Computed values

Q: What does r2SCAN+rVV10 give for wurtzite AlN co-doped with Zn (6.25% of cation sites) and W (2.08% of cation sites) (fully relaxed Al44Zn3WN48 supercell, one special quasi-random structure) (remark: this method missed its lab check)?
A: The ε_∞,⊥ is 4.44 and the ε_∞ parallel to c is 4.72.

Task: estimate the transition-state theory on rev-vdW-DF2//r2SCAN+rVV10 result for the reaction Ru(cymene)(chd) → Ru(cymene)* + chd (Ru(cymene)(chd) = (1,3-cyclohexadiene)(p-cymene)ruthenium) on amorphous Al2O3 surface with an OH density of 7.2 nm⁻² (10 Pa gas pressure, 1.11 nm² cell) (remark: this method missed its lab check on sticking probabilities; a lower path may exist; crowded by its periodic images; includes a surface proton's move; one patch of a glass that a learned potential made; the products lie above the transition state; the saddle may be that of another motion; the slab has a lower form; with estimated vibrations).
Answer: lg(k/s⁻¹) for the reaction starting from the adsorbed state, 250 °C -2.2

Q: What does HSE06 give for P on Si's site next to interstitial H in beta-Si3N4 (P63/m) (in its lowest form at each charge) (remark: not checked against measurements)?
A: The Fermi level above E_V at which the stable charge state changes between 0 and -2, for a hydrostatic volume change of -1.5% is 4.369 eV, the Fermi level above E_V at which the stable charge state changes between 0 and -2, for a hydrostatic volume change of +1.5% is 4.266 eV, the (0/-2) charge transition level above the VBM at -2% biaxial strain in the (001) plane is 4.243 eV, the (0/-2) charge transition level above the VBM at +2% biaxial strain in the (001) plane is 4.370 eV, the Fermi level above E_V at which the stable charge state changes between 0 and -2, for the lowest-energy defect orientation at -1% strain under uniaxial stress along [100] is 4.290 eV and the Fermi level above E_V at which the stable charge state changes between 0 and -2, for the lowest-energy defect orientation at +1% strain under uniaxial stress along [100] is 4.316 eV.

Task: estimate the r²SCAN result for Te on O's site in α-quartz SiO2 (P3221) (net spin 1 μB at charge +3 and 2 μB at charge +2) (remark: it has rearranged away from the named sites; an unsure charge correction; one charge would lose its carrier to a band; this method missed its lab check).
Answer: ε(3+/2+) − E_v -0.27 eV and E_c − ε(3+/2+) 6.88 eV

Task: estimate the r²SCAN result for an H atom (neighbours Ga at 1.55 Å (which has 4 O); nearest O at 2.52 and 2.56 Å) at an O vacancy holding one H (charge 0; as H on metal; the missing O was bonded to 3 Ga; nearest metals Ga at 1.2 Å, Ga at 1.8 Å, Ga at 2.5 Å, Ga at 3.1 Å and Ga at 3.2 Å) in amorphous Ga2O3 (remark: not checked against measurements; a learned potential made the glass; this form is never the stable one in HSE06).
Answer: Fermi contact term of the ¹H hyperfine interaction 19.1 MHz, A_min(¹H) (hyperfine principal value of smallest magnitude) 16.8 MHz, ¹H hyperfine interaction along the principal axis of second-strongest coupling 18.1 MHz and strongest principal hyperfine coupling to the hydrogen-1 nucleus 22.3 MHz

Q: What does PBE0-D3(BJ)/SMD//B3LYP-D4 with no outer waters give for [Pt(H2O)4]²⁺ + C3H4N2 ⇌ [Pt(C3H4N2)(H2O)3]²⁺ + H2O in water (ligand, in any protonation state: pyrazole) (remark: the same calculation in ωB97M-V/SMD missed its lab check; the method's mean absolute error on like measurements is 8.8 log units)?
A: The log10 K_assoc at T = 25 °C is 14.0.

Task: estimate the r2SCAN+rVV10//PBE0-D3(BJ) result for the gas-phase reaction CH3NC(CH3)NCO → CH3NC(CH3)N + CO (remark: not checked against measurements; a species has a lower, rearranged form).
Answer: enthalpy of reaction at 298 K 325.2 kJ mol⁻¹

Q: What does ωB97M-V without VV10//ωB97X-D3(BJ) give for gaseous CoBr(CO)3 (name: bromotricarbonylcobalt) (remark: not checked against measurements; a ground state's spin is unsure)?
A: The orientationally averaged static electronic polarizability is 14.2 Å³.